Simulation summary

Formula & Space group & System & Method & Remark & Defect formation enthalpy ΔHf [eV] \\
\hline
Ba₃Cr₂O₉Zr & P3̄m1 & V_Ba× (site 1 of 2), pure-element reservoirs, 30-atom supercell & HSE06 & doubtful: it includes the strain energy of another functional's geometry & 9.35 \\